Computed values

Q: What does LDA on r2SCAN+rVV10 geometries give for a free-standing (111) film of 5 cation layers cut from polar orthorhombic (Pca21) HfO2 (polar axis c, in-plane lattice relaxed, with areas as cut, bare) (remark: not checked against measurements)?
A: The bulk energy of the parent phase with respect to monoclinic P21/c bulk is 48.6 meV per cation and the vacuum-level shift on going from the negatively to the positively polarised face is -2.17 eV.

Q: What does r2SCAN on r2SCAN+rVV10 geometries give for a free-standing (110) film of 6 cation layers cut from tetragonal (P42/nmc) Hf0.5Zr0.5O2 (indexed on a 3.6 × 3.6 × 5.2 Å cell, Hf and Zr in alternate planes, with 2 × (O added as a peroxide) on each face per 26 Å² cell) (remark: not checked against measurements)?
A: The bulk energy of the parent phase with respect to monoclinic P21/c bulk is 114.1 meV per cation.

Task: estimate the PBEsol on r2SCAN+rVV10 geometries result for a (111) slab in vacuum with 4 cation layers cleaved from bulk cubic ZrO2 (space group P-43m) (pristine surface, fixed symmetry) (remark: not checked against measurements).
Answer: bulk energy of the parent phase with respect to monoclinic P21/c bulk 100.1 meV per cation